At the RPBE level, a nanosheet of BP shows an EA of 4.13 eV.